First-principles data

We ran r2SCAN meta-GGA on TiTaN₃ (No. 12) and found that its heat of formation is -1.39 eV per atom.